Ga1 N1, substitutional Be on the Ga site, defects of charge -1 at 1×10²⁰ cm⁻³, no scattering by free electrons or holes, mean over crystal directions
functional: PBEsol (partly with r2SCAN force constants) + T-matrix and Boltzmann transport
remark: the same calculation in r2SCAN missed its lab check on dopants that give free carriers; the defect's scattering is probably a little low
lattice thermal conductivity κL at room temperature including only the force-constant perturbation of the defect: 170 W/mK

CO adsorbed on Pt(111), A = 1.29 nm²
functional: rev-vdW-DF2
remark: the surface itself rearranges; a forced packing, past saturation
work function at a coverage of 15.5 per nm²: 5.86 eV
adsorbate Bader charge, averaged over the adlayer, at 15.5 adsorbates/nm²: -0.09 e